Calculated properties

1. O vacancy with 2 neighboring O replaced by 2 N, near the a-SiO₂/a-InGaZnO₄ interface, z = 6.4 Å into amorphous InGaZnO₄, with z = 0 at interface 1: r2SCAN (remark: one site in one model; the glass itself may hold the carrier; the defect moves or rebonds away from this site; an unsure charge correction; the same calculation in HSE06 missed its lab check) +6/+5 CTL referenced to the VBM of amorphous InGaZnO₄ 1.28 eV
2. tin on the gallium site with added hydrogen near the interface of a-HfO₂ on a-InGaZnO₄, z = 1.2 Å into amorphous InGaZnO₄, with z = 0 at interface 1: r2SCAN (remark: one site in one model; one charge is only metastable; the glass itself may hold the carrier; includes a wider rearrangement of the stack; the same calculation in HSE06 missed its lab check) +1/0 CTL referenced to the VBM of amorphous InGaZnO₄ 1.59 eV
3. N_O point defect close to the interface of amorphous Al₂O₃ on amorphous InGaZnO₄, z = 0.6 Å into amorphous InGaZnO₄, with z = 0 at interface 2: r2SCAN (remark: one site in one model; a metastable level in HSE06; the glass itself may hold the carrier; includes a wider rearrangement of the stack; an unsure charge correction; the same calculation in HSE06 missed its lab check) +3/+2 CTL referenced to the VBM of amorphous InGaZnO₄ 0.83 eV